MACE-MPA-0 (machine-learned potential) gives Hf2ZrGeO8 [P2/m] (-1.5% biaxial strain in the (001) plane, other dimensions held) a total energy per atom referenced to zero strain of 7.912 meV/atom and a mean in-plane stress σ∥ (positive = tensile) of -7.169 GPa. LDA predicts that YAgCs2Cl6 [Fm-3m, #225] ((001)-plane biaxial strain: +2%, cell clamped out of plane) has a total energy per atom referenced to zero strain of 5.616 meV/atom and a mean in-plane stress σ∥ (positive = tensile) of 1.486 GPa. PBEsol predicts that cubic InN ((001) biaxial strain, ε = -0.8%) has a total energy per atom referenced to zero strain of 0.933 meV/atom and a mean in-plane stress σ∥ (positive = tensile) of -1.084 GPa. PET-MAD-S 1.6 (machine-learned potential) predicts that TiNbAlC [P-3m1] (-1.5% biaxial strain in the (0001) plane) has a total energy per atom referenced to zero strain of 6.709 meV/atom and a mean in-plane stress σ∥ (positive = tensile) of -5.195 GPa. Tersoff (force field) gives GeSi2 [C2/m] (-3% biaxial strain in the (001) plane) a total energy per atom referenced to zero strain of 20.93 meV/atom and a mean in-plane stress σ∥ (positive = tensile) of -5.491 GPa. PET-OMat-S (machine-learned potential) predicts that Ni3Pt3Fe2 [Pmm2, #25] ((001) biaxial strain, ε = +0.8%) has a total energy per atom referenced to zero strain of 1.660 meV/atom and a mean in-plane stress σ∥ (positive = tensile) of 2.547 GPa. MACE-MPA-0 (machine-learned potential) gives a 2D form of Sn2TiZrS8 (biaxially strained in plane by -1.5%) a total energy per atom referenced to zero strain of 4.928 meV/atom and a mean in-plane 2D stress (positive = tensile) of -1.392 N/m. PBE gives Nb2SrBa3O9 [P63/mmc, #194] ((0001) biaxial strain, ε = -0.75%) a total energy per atom referenced to zero strain of 1.108 meV/atom and a mean in-plane stress σ∥ (positive = tensile) of -1.266 GPa. GFN1-xTB (tight binding) predicts that a 2D form of W3S5Te (biaxially strained in plane by +0.75%) has a total energy per atom referenced to zero strain of 1.302 meV/atom and a mean in-plane 2D stress (positive = tensile) of 0.904 N/m. PET-OMat-S+D3(BJ) (machine-learned potential) gives Cd2Sb2O7 [Fd-3m] (-2% biaxial strain in the (001) plane) a total energy per atom referenced to zero strain of 9.306 meV/atom and a mean in-plane stress σ∥ (positive = tensile) of -6.029 GPa. r2SCAN+D3(BJ) gives In2SSe2 [P-3m1, #164] ((0001) biaxial strain, ε = -2%) a total energy per atom referenced to zero strain of 8.617 meV/atom and a mean in-plane stress σ∥ (positive = tensile) of -2.832 GPa. GFN1-xTB (tight binding) predicts that zinc-blende GaAs (uniaxial strain ∥ [111]: +2%, transverse dimensions constant) has a total energy per atom referenced to zero strain of 3.074 meV/atom and a stress along the uniaxial loading direction (positive for tension) of 2.012 GPa. CHGNet 0.3.0 (machine-learned potential) gives Co4CdMgO8 [F-43m, #216] ((110) biaxial strain, ε = +0.75%) a total energy per atom referenced to zero strain of 0.433 meV/atom and a mean in-plane stress σ∥ (positive = tensile) of 0.936 GPa. PBEsol gives Bi-IV [Cmce, #64] ((100) biaxial strain, ε = +1.5%) (remark: doubtful) a total energy per atom referenced to zero strain of 3.340 meV/atom. PET-OMat-S (machine-learned potential) predicts that Zn2NiPd [Pmmm, #47] (sheared by +1.2% between the [100] and [001] axes) has a total energy per atom referenced to zero strain of 0.381 meV/atom and a shearing stress of 0.758 GPa. r²SCAN predicts that zinc-blende CuCl ([110] axis strained uniaxially by +4.5%) has a total energy per atom referenced to zero strain of 3.004 meV/atom and a stress along the uniaxial loading direction (positive for tension) of 1.298 GPa.